Simulation summary

ZrO₂(1̄11) (monoclinic, hydroxylated, 2.3 terminal OH + 2.3 bridging OH + 2.3 H₂O per nm²), surface Zr atom (bonded to 6 O and H; 2.0 Å below the adsorbate-free surface's top heavy atom) beside the adsorbed product of the step O-H* + SiH3(NiPr2) → O-SiH3* + HNiPr2, surface coverage 0.75 nm⁻²; r2SCAN ΔSCF on r2SCAN+rVV10 geometries (remark: its lab check passed, but had no case like this; its calibration, in a metal, may not carry over; the product may have lower forms; less sure for a transition metal in a compound); Zr 3d5/2 core ionization energy (relative to the vacuum level of the surface with no adsorbate, calibrated using one experimental peak): 186.42 eV